{"formula": "beta-Er2O7Si2", "xc": "PBEsol", "net spin moment [Bohr magnetons per atom]": 0.55}
{"formula": "InS6Sc3", "sg": "R3, No. 146", "case": "Se(S) (site 2 of 2), 1 of 24 replaced", "xc": "HSE06", "lattice constant a [Å]": 6.503, "lattice constant c [Å]": 17.59, "avg. dopant–NN distance (4 neighbors) [Å]": 2.674, "per-atom volume change ΔV/V_0 [%]": 0.540}
{"formula": "TaNi5", "sg": "F-43m", "xc": "HSE06", "density of states within about 0.4 eV of the Fermi energy [states/eV per atom]": 0.467}
{"formula": "Co3PtSc2", "sg": "P6_3/mmc, No. 194", "xc": "r2SCAN", "density of states within about 0.4 eV of the Fermi energy [states/eV per atom]": 0.666, "spin polarisation of the electronic states near the Fermi level [%]": -34.24, "highest spin moment of any atom [μ_B]": 1.507}
{"formula": "TaNbN2", "sg": "P-3m1", "xc": "LDA", "density of states within about 0.4 eV of the Fermi energy [states/eV per atom]": 0.297}
{"formula": "K2N2O5", "sg": "P1, No. 1", "case": "neutral Va(O) (site 5 of 5), calculated in a cell of 54 atoms", "xc": "r2SCAN", "remark": "doubtful", "highest spin moment of any atom [μ_B]": 0.668}
{"formula": "ClHORb2", "sg": "P2_1/m, No. 11", "xc": "r²SCAN+rVV10", "remark": "doubtful: it includes the strain energy of another functional's geometry", "ΔE_f [eV atom⁻¹]": -1.77}
{"formula": "CuGe2Mg3Sc3", "sg": "P-62m, No. 189", "case": "(10-10) surface, 18.1-Å-thick slab", "xc": "vdW-DF3-opt2", "remark": "doubtful: it includes the strain energy of another functional's geometry", "surface energy σ [J/m²]": 1.38}
{"formula": "ClNaO3", "sg": "P2_13, No. 198", "xc": "HSE06", "remark": "doubtful", "ΔE_f [eV atom⁻¹]": -0.63, "experimental value": "formation enthalpy = -365.77 kJ/mol (298 K)"}
{"formula": "Mg2PtSr", "sg": "R3m, No. 160", "case": "(11-20) surface, 13.8-Å-thick slab", "xc": "r2SCAN", "WF [eV]": 3.07}
{"formula": "CsAuTe2Se", "sg": "C2/c", "case": "(100) surface, 9.7 Å film", "xc": "LDA", "valence band maximum below the vacuum level [eV]": 4.56}
{"formula": "BeGeTe4Tl2", "sg": "I-42m, No. 121", "xc": "r2SCAN", "atomic volume [Å^3/atom]": 30.5}
{"formula": "CsORb", "sg": "R3m, No. 160", "xc": "LDA", "remark": "doubtful: it relaxed to a cell whose proportions differ from the given one's by over 8%; without LO-TO splitting", "highest Γ-point phonon frequency [cm-1]": 288}
{"formula": "MoS3SeTa", "sg": "Cm, No. 8", "case": "two-dimensional structure, 2 layers thick", "xc": "HISS", "computed electronic band gap [eV]": 0.00}
{"formula": "Rh4CoNi5", "sg": "C2/m", "xc": "AM05", "density of states within about 0.2 eV of the Fermi energy [states/eV per atom]": 1.688, "spin polarisation of the electronic states near the Fermi level [%]": -14.22, "highest spin moment of any atom [μ_B]": 1.695}
{"formula": "TiS2", "sg": "R3m", "xc": "HSE06+D3(BJ)", "computed electronic band gap [eV]": 0.63, "experimental value": "TiS2 (C6, P-3m1): optical gap = 0.7 eV (298 K, Ti1+xS2, x near 0)"}